Simulation summary

HSE06 hybrid DFT gives near-interfacial V_O in an amorphous Al2O3/InGaZn4O7 bilayer, both layers amorphous (z = 0.2 Å into a-InGaZn4O7 (z = 0 at interface 2), bonding neighbors: 1 Al, 1 In, 1 Zn) (remark: one site in one model; the glass itself may hold the carrier; a lower structure may be missing; this method missed its lab check) a Fermi level above the amorphous InGaZn4O7 VBM at which charge states +2 and 0 have equal formation energy of 2.40 eV, a (+2/0) charge transition level below the CBM of amorphous InGaZn4O7 of 0.07 eV, a Fermi level above the amorphous Al2O3 VBM at which charge states +2 and 0 have equal formation energy of 2.51 eV and a (+2/0) charge transition level below the CBM of amorphous Al2O3 of 2.93 eV. RPBE-D3//r²SCAN+rVV10 predicts that pyrrole adsorbed on bare anatase TiO2(101) (associative (non-dissociative) adsorption at 0.86 nm⁻²) has an Ead (negative values indicate attraction to the surface) of -0.76 eV.